First-principles data

[MACE-MPA-0+D3(BJ) (machine-learned potential)] ScTaO4 (Cmmm): lowest zone-center optical phonon frequency (negative if imaginary) = 46.55 cm⁻¹
[LAK] NaSbTe2 (P3m1) (remark: doubtful): lowest zone-center optical phonon frequency (negative if imaginary) = 15.02 cm⁻¹
[GFN1-xTB (tight binding)] W2MoS9 (Cmmm), at 1 GPa: mean atomic volume = 27.2 Å³ per atom
[PET-MAD-S 1.6 (machine-learned potential)] PbSi2Ge3 (C2221): total-energy difference E − E(ordered C222) = -15.90 meV/atom
[r²SCAN] VTaSc2O8 (I-4), +1.5% biaxial strain in the (001) plane (remark: doubtful): orientationally averaged effective hole mass (harmonic average) = 2.205 m_0, strain energy per atom = 5.878 meV/atom
[AM05] ZrSe2 (zirconium diselenide) (P42/nmc): mean atomic volume = 23.3 Å³ per atom
[MACE-MPA-0 (machine-learned potential)] Zn3S2Se (Cm): mean atomic volume = 21.4 Å³ per atom
[r²SCAN] Y3AlP4 (Pm-3m): K_0 = 88 GPa
[r²SCAN] NbHf2O6 (P-3m1), -3% biaxial strain in the (0001) plane: mean atomic volume = 10.3 Å³ per atom
[GGA-PBEsol] Mn2IrPd (C2/m), -1% biaxial strain in the (001) plane: mean atomic volume = 13.2 Å³ per atom
[mBJ] AlTaO4 (aluminum tantalate) (C2/m), -1.5% uniaxial strain along [010]: calculated E_gap = 5.45 eV
[vdW-DF-C09] NiPtIr2Si4 (Pm): mean atomic volume = 14.0 Å³ per atom